First-principles data

When Co9PtNi2 (P4/mmm, no. 123) is calculated with PET-OMat-S (machine-learned potential), the G_Hill is 97.63 GPa, the Hill-averaged Young's modulus is 242.0 GPa, the stiffness matrix element C11 is 234.4 GPa, the stiffness matrix element C12 is 116.0 GPa, the stiffness matrix element C13 is 117.3 GPa and the stiffness matrix element C33 is 223.3 GPa.
We ran DFT-PBE on TiSO5 (Pnma, no. 62) (biaxially strained by +1.6% in the (001) plane) (remark: doubtful) and found that its electron band mass is 1.03 m_e.